Simulation summary

Compound & System & Functional & Remark & Desorption energy [eV] \\
\hline
GaP (110) surface, otherwise clean & reaction Ga(CH3)2* → GaCH3* + CH3(g) (desorption of a radical) at a surface P atom, surface supercell of 1.25 nm² & HSE06-D3(BJ)//r2SCAN+rVV10 & not checked against measurements & 2.82 \\
H-covered InN(000-1) surface & reaction H* → H(g) (desorption of a radical) at a surface N atom, H on 3 of every 4 surface atoms, 1.30 nm² slab cell & rev-vdW-DF2//r2SCAN+rVV10 & not checked against measurements & 4.78 \\
3C-SiC(001) (2×1), H-covered apart from the site & reaction Cl* → Cl(g) (desorption of a radical) at a surface Si atom, neighbouring Si atom carrying H, lateral cell area 1.52 nm² & r2SCAN+rVV10 & not checked against measurements & 4.50 \\
otherwise clean InAs(111)B-2×2 & reaction CH3* → CH3(g) (desorption of a radical) at a surface As adatom, a neighbouring As bears nothing, 1.92 nm² cell & rev-vdW-DF2//r2SCAN+rVV10 & not checked against measurements & 1.02 \\
AlAs (110) surface, otherwise clean & reaction C2H5* → C2H5(g) (desorption of a radical) at a surface Al atom, an adjacent As free of adsorbates, cell area 1.36 nm² & rev-vdW-DF2//r2SCAN+rVV10 & not checked against measurements & 1.36 \\